First-principles data

crystal & symmetry & system & theory & remark & result \\
\hline
HfNbAg & P4/nmm & (100) surface, 6.8 Å film & r²SCAN & - & average nearest-neighbor distance 2.811 Å; distance between the top and bottom atomic planes of the slab 5.263 Å; closest atom–atom distance 2.764 Å \\
In2Al8N8SbAs & P-4 & - & GGA-PBEsol & - & alloy formation enthalpy from the I-4 parent compounds InAl₄N₄As and InAl₄N₄Sb 5.646 meV per atom \\
CrLi₂NaO₄ & I-42m & Mg_Na center, 1 in 4 & HSE & doubtful: it includes the strain energy of another functional's geometry & energy of substitution -1.1 eV \\
AlFe₂Ge & P4/mmm & Al_Ge⁰ center, 32-atom cell & GGA-PBEsol & - & DOS near EF (about ±0.4 eV) 0.907 states/eV per atom; spin polarization P close to the Fermi level -18.44 %; largest single-site spin moment (m_max) 0.241 μB \\